Computed values

Task: estimate the PBEsol + dilute-defect thermodynamics result for one excess Si atom in rhodium silicide (RhSi) (No. 198) (in a Rh site, the original Rh pushed off it) (remark: not checked against measurements; a host atom left its site as it relaxed; may not be converged with the cell's size).
Answer: effective formation energy at low temperature (stoichiometric crystal) 5.24 eV

Task: estimate the PBEsol + dilute-defect thermodynamics result for one excess Nb atom in Al-Nb compound Al$_{3}$Nb (No. 139) (on the Al sublattice, displacing the host Al, D0_22 type) (remark: not checked against measurements; may not be converged with the cell's size).
Answer: effective formation energy at low temperature (stoichiometric crystal) 6.18 eV